| crystal | system | theory | remark | electronic (clamped-ion) part of the piezoelectric coefficient e33 [C m⁻²] | internal-strain part of the piezoelectric stress constant e33 [C m⁻²] | C33 at fixed internal atomic coordinates [GPa] |
|---|---|---|---|---|---|---|
| polar orthorhombic (Pca21) Hf0.25Zr0.75O2 with La on 12.5% of the cation sites and compensating vacancies on 3.12% of the O sites | stress-free, one quasi-random Zr21Hf7La4O62 cell, single domain, axis 1 the long one and 3 along the polarization as counted from fluorite | r²SCAN+rVV10 | the polar phase is strongly distorted | 0.41 | -0.97 | 422 |